Simulation summary

Formula & Space group & Theory & Electronic DOS in a window of about ±0.2 eV centered on the Fermi energy [states/eV per atom] \\
\hline
intermetallic MgAgCu & Imma, #74 & PW91 & 0.385 \\